C-doped Cu Σ9(221) grain boundary (interstitial positions 1 and 2 both occupied)
functional: PET-MAD (a learned potential)
segregation energy per defect: -0.0329 eV
boundary energy: 0.821 J/m²
excess volume: 0.768 Å

Σ11(113) grain boundary in rhodium with sulfur replacing the host atom at the small-volume site
functional: PET-MAD (a learned potential)
segregation energy per defect: -0.83 eV
boundary energy: -0.68 J/m²
excess volume: 1.11 Å

Σ17(410) grain boundary in Cu with S in hole 1 and S for its tight atom
functional: PET-MAD (a learned potential)
segregation energy per defect: -0.827 eV
excess volume: 1.64 Å

a (11-23) grain boundary in Ru with its roomy atom taken out
functional: r2SCAN
segregation energy per defect: -2.20 eV
boundary energy: 2.22 J/m²
excess volume: 0.325 Å
specific resistance: 0.7628 fΩ m²

a Σ17(530) grain boundary in Mo with O in hole 1
functional: PET-MAD (a learned potential)
segregation energy per defect: -2.23 eV
boundary energy: 0.548 J/m²
excess volume: 0.345 Å

a (10-11) grain boundary in Ru with C in hole 2 and its tight atom taken out
functional: PET-MAD (a learned potential)
segregation energy per defect: -0.813 eV
boundary energy: 1.16 J/m²
excess volume: 0.975 Å

Σ = 5 (210) CSL boundary in Cu containing a monovacancy at the site of small atomic volume
functional: PET-MAD (a learned potential)
segregation energy per defect: -1.18 eV
boundary energy: 0.976 J/m²
excess volume: 0.343 Å

a Σ5(310) grain boundary in W with C in hole 3
functional: PET-MAD (a learned potential)
segregation energy per defect: -2.24 eV
excess volume: 0.600 Å

Ru(10-14) GB with S_i at site 2 and S_Ru at the large-volume site
functional: r2SCAN
segregation energy per defect: -1.83 eV
boundary energy: -0.272 J/m²
excess volume: 1.05 Å
specific resistance: 0.9062 fΩ m²

Cu Σ5(210) grain boundary (structure 2) with C at interstitial site 1 and O at interstitial site 2
functional: PET-MAD (a learned potential)
segregation energy per defect: -0.772 eV
boundary energy: 0.192 J/m²
excess volume: 0.641 Å

Σ = 19 (331) cobalt grain boundary with a substitutional boron solute on the expanded site
functional: r2SCAN
segregation energy per defect: -0.863 eV
boundary energy: 0.315 J/m²
excess volume: 0.605 Å
specific resistance: 0.799 fΩ m²

Mo Σ17(410) GB (configuration 2) with C interstitials in positions 1 and 2 and O substituting for Mo at the compressed site
functional: PET-MAD (a learned potential)
segregation energy per defect: -2.07 eV
excess volume: 0.499 Å